First-principles data

When MnCoPdAu6 (Cm) is calculated with DFT (PBEsol), the Mn2PdAu6–Co2PdAu6 mixing energy (C2/m endmembers as reference) is 0.434 meV/atom, the νH is 0.386, the vL (polycrystal) is 3.742 km/s, the isotropic aggregate VS is 1.612 km/s and the ΘD (elastic) is 216.3 K.